DFT results

At the AFQMC on cohesion (with the RPA's size correction) level, NaBeN (space group Pnma) shows an AFQMC cohesive energy of 3.88 eV/atom and a fraction of the cohesive energy due to electron correlation of 37 %.

At the r2SCAN+rVV10 level, hexagonal CsCdSb (space group P6_3/mmc, #194) shows a magnetic moment of 0.0 μB per atom.

According to r²SCAN, marcasite-type sodium hyperoxide has a ΔE_f of -0.9 eV/atom. Experiment gives NaO2 (Fm-3m) a formation enthalpy of -260.2 kJ/mol, or -0.8989 eV/atom (298 K).

At the HSE level, Ba5N2F4 (space group P3m1) shows a calculated band gap E_g of 1.7 eV.

According to r²SCAN, rhombohedral Sc2RhAl3 (space group R-3m, #166) has a density ρ of 4.43 g/cm3, a decomposition energy (negative if stable) of 29 meV/atom, a cohesion energy of 4.83 eV/atom and a total DOS at the Fermi energy of 0.59 per eV per atom.

At the r2SCAN+rVV10 level, La3Bi5Se12 (space group Cm) shows a magnetic moment of 0.0 μB per atom.

At the r2SCAN+rVV10 level, monoclinic Li2HfS3 (space group C2/m, #12) shows an energy change ΔE on giving off solid S of 2.47 eV/atom and a first-step mass loss due to S release of 11.1 %.

At the r2SCAN+U level, rhombohedral AlU3O6(OH)6 (space group R-3, #148) shows a shear modulus μ of 41.4 GPa and a Young's modulus of elasticity of 92 GPa.

At the r2SCAN with spin-orbit coupling level, KAcPoTe (space group P-6m2) shows a valence-band-edge spin splitting calculated with r²SCAN of 0.000 meV, a r2SCAN-calculated Rashba SOC parameter α of the VB edge of 0.00 eV Å, a conduction-band-edge spin splitting calculated with r²SCAN of 0.000 meV, a r²SCAN conduction-band-edge Rashba constant of 0.05 eV Å and a valence-band-edge valley splitting calculated with r²SCAN of 0.000 meV.

At the r2SCAN+U level, monoclinic Li6Ni13Si6O32 (space group C2/m, #12) (remark: the magnetic order is undecided) shows a maximum local moment m_max of 1.66 μ_B.

According to r²SCAN, trigonal EuBe2P2 (space group P-3m1, #164) has a ΔE_f of -0.8 eV/atom.

At the HSE level, monoclinic potassium hexabromostannate(IV) (K2SnBr6) (space group P2_1, #4) shows a calculated band gap E_g of 2.8 eV.